Calculated properties

| formula | symmetry | system | lab value | functional | remark | calculated band-gap energy [eV] |
|---|---|---|---|---|---|---|
| higher manganese silicide Mn$_4$Si$_7$ | - | uniaxial strain ε = +1.6% along [001] | unstrained Mn4Si7 (P-4c2): band gap = 0.6 eV (from intrinsic conduction above 500 C, compositions MnSi1.73 to MnSi1.75) | HSE06 | - | 1.4 |
| BaSr$_2$MgBi$_2$O | I4mm | - | - | r2SCAN | - | 0.3 |
| ScGe$_2$BiTe$_5$ | P3m1 | under biaxial strain of -1% in the (0001) plane | - | evGW0@r2SCAN | - | 0.9 |
| NbNiPd | Pmmn | - | - | HSE06 | - | 0.0 |
| NaInHfF$_6$ | P312 | - | - | DD-r2SCANH | - | 7.1 |
| MnGaGe | P4/nmm | under biaxial strain of +2% in the (001) plane | - | PBEsol | - | 0.0 |
| Ti$_8$C$_2$N$_3$ | C2/m | under 3 GPa | - | HSE06 | - | 0.0 |
| Hf2N2Se | P63/mmc | +0.8% biaxial strain in the (0001) plane | - | DD-PBE0 | - | 1.2 |
| Ir$_3$CuAl$_4$ | I4/mmm | ordered I4/mmm structure with 50% unlike-atom pairs | - | HSEsol | - | 0.0 |
| LuAu$_2$O$_4$ | I4$_1$/a | - | - | vdW-DF-cx | - | 0.0 |
| hafnium germanate (HfGeO$_4$) | Pmmn | - | - | AM05 | - | 1.1 |
| 4H hexagonal silver | - | - | Ag (Fm-3m): band gap = 0 eV (a metal, no gap) | OFR2 | - | 0.0 |
| C$_7$H$_3$IN$_4$ | P2$_1$ | under 3 GPa | - | HISS | - | 3.4 |
| HfZrTaSe$_6$ | Cm | - | - | optB88-vdW | - | 0.0 |
| Fe$_3$Cu$_4$ | R3 | under biaxial strain of +1.5% in the (10$\bar{1}$0) plane | - | HSE06 | - | 0.0 |
| K$_4$Ca$_4$AsP$_3$ | I4mm | - | - | PBE0 | - | 2.9 |
| Pd$_4$Ag | R$\bar{3}$m | uniaxial strain ε = +2% along [11$\bar{2}$0] | - | PBEsol | - | 0.0 |
| Hg$_3$ZnSTe$_3$ | R3m | applied [11$\bar{2}$0]–[0001] shear of +5.4% | - | HSE06 | doubtful: the cell may not be fully relaxed | 0.5 |
| TaWRh$_4$Ni$_2$ | C2 | - | - | HSE06 | - | 0.0 |
| Sc2Pd2Pb | P4/mbm | +1.5% biaxial strain in the (110) plane | - | HSE06 | - | 0.0 |
| ZrMo$_2$Se$_8$ | P$\bar{3}$m1 | - | - | r2SCAN+D3(BJ) | - | 0.4 |
| Au$_2$Bi$_2$O$_2$SSe | P4mm | lattice parameters set to Ag$_2$Bi$_2$O$_2$SSe values | - | HSE06+D3 | - | 0.6 |
| In$_3$AsS$_3$ | Cm | under biaxial strain of -2.25% in the (010) plane | - | SCAN0 | - | 2.2 |
| W2ReS6 | P-6m2 | - | - | optB88-vdW | - | 0.0 |
| TaNbNiAl | F$\bar{4}$3m | - | - | HSE06 | - | 0.0 |
| NaLiWO4 | I-4 | on the lattice of NaLiCrO4 | - | PBEsol | - | 5.1 |
| CuMo$_8$ | I4/mmm | lattice parameters set to TiMo$_8$ values | - | r2SCAN | - | 0.0 |
| BaMgCu | P4/nmm | +1% biaxial strain in the (001) plane | - | r2SCAN | - | 0.0 |
| Ti4VIn3 | I4/mmm | - | - | LDA | - | 0.0 |
| Co$_2$FeSi | Fm$\bar{3}$m | applied [001]–[110] shear of +1.8% | - | PBEsol+SOC | - | 0.0 |
| MgHf$_4$TiNi$_6$ | Imm2 | under biaxial strain of +0.5% in the (001) plane | - | r2SCAN | - | 0.0 |
| SnSi$_3$As$_4$S$_4$ | P1 | - | - | M06-HF | - | 5.9 |